crystal	space group	case	method	remark	result
Pt2RbKO3	R-3m	-	PBEsol	-	atomic volume 31 Å^3/atom
RhVHf2	P4/mmm	-	MACE-MPA-0 (machine-learned potential)	without LO-TO splitting	maximum zone-center phonon frequency (no LO-TO splitting) 219 cm⁻¹
AgLiO	I4/mmm	I4/mmm symmetry prior to optimization	PBE	-	D_calc 5.290 g/cm³; average nearest-neighbor distance ⟨dNN⟩ 1.999 Å; lattice parameter a 9.279 Å; c 3.815 Å; minimum Ag–neighbor distance d_min 2.108 Å
InGa4As5	I-4	-	PBE	doubtful: it includes the strain energy of another functional's geometry	formation energy -0.3 eV atom⁻¹
SnHfS4	Cmmm	at a pressure of 1.5 GPa	PBE	-	lattice parameter a 8.500 Å; cell parameter along the b axis 8.633 Å; c 3.748 Å; D_calc 5.137 g/cm³; average nearest-neighbor distance ⟨dNN⟩ 2.513 Å; shortest bond length from Sn to its first coordination sphere 2.521 Å
CdZnS2	P-4m2	+1% uniaxial strain along [110]	LDA	-	lowest optical-branch frequency at the BZ center (negative for an imaginary mode) 64.47 cm⁻¹; mean electronic dielectric constant ε∞ 6.366; directionally averaged long-wavelength refractive index 2.523
MoW2S3Se3	Cm	+1.6% equibiaxial strain in (001), other strain components zero	PBE+D3(BJ)	-	average nearest-neighbor distance ⟨dNN⟩ 2.447 Å; shortest bond length from Se to its first coordination sphere 2.534 Å; distance from Se to its farthest first-shell neighbor 2.538 Å
Se (selenium)	R-3	-	r2SCAN+D3(BJ)	-	E − E(P21/c) 6.41 meV per atom